Calculated properties

According to r2SCAN+SOC, LuOs3B2 (P6/mmm) has a density of states N(E) averaged over approximately EF ± 0.2 eV of 0.512 states/eV per atom.

According to GGA-PBE, Sn2GeSi (P3m1) (+1.5% biaxial strain in the (0001) plane) (remark: without LO-TO splitting) has a highest optical phonon frequency at Γ of 316 cm^-1.

According to PET-OMat-S (machine-learned potential), Cu2CoAl (P-3m1) (-0.75% uniaxial strain along [0001]) has a cell volume per atom of 12.4 Å³/atom.

At the r2SCAN+D4 level, Li3SI (R3) shows a bulk modulus B0 of 28 GPa.

According to PBE+D3(BJ), CaZnAsI (Pmm2, no. 25) (on the lattice of SrZnAsI) has a calculated Eg of 1.32 eV.

At the rev-vdW-DF2 level, SnSi2O6 (C2, no. 5) shows a conduction-band effective mass of 0.55 m_0.

At the SevenNet-l3i5 (machine-learned potential) level, Ce3ZrO8 (C2/m, no. 12) shows a cell volume per atom of 13.0 Å³/atom.

At the MACE-MPA-0 (machine-learned potential) level, AsGaY2N4 (Pm, no. 6) (remark: without LO-TO splitting) shows a highest optical phonon frequency at Γ of 559 cm^-1.

At the MACE-MPA-0 (machine-learned potential) level, NbMoC (P4/nmm, no. 129) shows a cell volume per atom of 13.2 Å³/atom.

At the rSCAN level, Tl2SnF6 (P-3m1) shows a cell volume per atom of 16.6 Å³/atom.

At the GGA-PBEsol level, AgYOS (Pmm2, no. 25) shows an orientationally averaged effective hole mass (harmonic average) of 1.034 m_0, a VRH shear modulus G of 37.31 GPa, a Hill-averaged Young's modulus of 96.40 GPa, a νH of 0.292 and a polycrystalline longitudinal sound velocity of 4.723 km s⁻¹.

According to GGA-PBEsol, CaSc2TiO6 (Imm2, no. 44) (remark: doubtful) has a conduction-band effective mass of 3.64 m_0.

At the GFN1-xTB (tight binding) level, PtMoSe4 (P-3m1, no. 164) (remark: doubtful: it relaxed to a cell whose proportions differ from the given one's by over 8%) shows a density of states N(E) averaged over approximately EF ± 0.2 eV of 0.584 states/eV per atom, a second-order elastic constant C11 of 57.76 GPa, a second-order elastic constant C12 of 77.58 GPa, a second-order elastic constant C13 of 63.57 GPa, a second-order elastic constant C33 of 139.2 GPa and a second-order elastic constant C44 of -70.01 GPa.

At the HSE03 level, a 2D sheet of CrGeTe3 (on the lattice of CrSiTe3) shows a largest local magnetic moment (spin contribution) of 3.361 Bohr magnetons.

According to GGA-PBEsol, LiMg2Mn3O8 (R3m, no. 160) (at 15 GPa) has a net spin moment of 0.57 μB/atom.

According to r2SCAN+rVV10, WSeTe (P63mc, no. 186) has a heat of formation of -0.32 eV/atom.